DFT results

With DFT-r2SCAN, we obtain for a (001)-oriented Sc₆Zr₂O surface (C2/m, monoclinic) (outermost layer ScZr, subsurface ScZr) an E_vac − E_F of 3.76 eV.
Calculations on a (0001)-oriented Mn₃Ru₃ZnP₄ surface (P-6m2, hexagonal) (outermost layer Mn₃ZnP, subsurface Ru₃P₃) with DFT-r2SCAN yield an E_vac − E_F of 3.91 eV.
Calculations on a (110)-oriented ZrPd₅ surface (Cmmm, orthorhombic) (outermost layer Pd, subsurface Pd, Pd and Zr) with DFT-r2SCAN yield an E_vac − E_F of 4.64 eV.
Calculations on a (101)-oriented Cu₃SnF₈ surface (C222, orthorhombic) (outermost layer CuF₂, subsurface CuSnF₄) with DFT-r2SCAN yield an E_vac − E_F of 5.46 eV.
With DFT-r2SCAN, we obtain for the (101) surface plane of V₂O(PO₄) (I4₁/amd, tetragonal) (outermost layer 3 O, subsurface P) an E_vac − E_F of 6.43 eV.
With DFT-r2SCAN, we obtain for a (103)-oriented AgInSbS₄ surface (Imma, orthorhombic) (outermost layer 3 S, subsurface S) an E_vac − E_F of 5.95 eV.
With DFT-r2SCAN, we obtain for a (0001)-oriented ZrCoSn surface (P-62m, hexagonal) (outermost layer Zr₃Co, subsurface Co₂Sn₃) an E_vac − E_F of 3.80 eV.
Calculations on a (115)-oriented Ba₁₅SrCa₄ surface (P4/mmm, tetragonal) (outermost layer Ba₁₅SrCa₄, subsurface Ba₁₅SrCa₄) with DFT-r2SCAN yield an E_vac − E_F of 2.50 eV.